Simulation summary

At the HSE06 ΔSCF on r2SCAN+rVV10 geometries level, a surface Hf atom (bonded to 6 O, and to O of the adsorbate; 2.3 Å below the adsorbate-free surface's top heavy atom; one of 2 alike) beside intact adsorbed MeCHO on amorphous HfO<sub>2</sub> with a surface OH density of 6.7 nm⁻² (adsorbed at an areal density of 0.84/nm²) (remark: its lab check passed, but had no case like this; one small patch, and a learned potential made the glass; its calibration, in a metal, may not carry over; a bond of the surface opens; less sure for a transition metal in a compound) shows a Hf 4f7/2 core-level binding energy (CLBE, from the surface's pre-adsorption vacuum level, aligned to one measured peak) of 20.96 eV.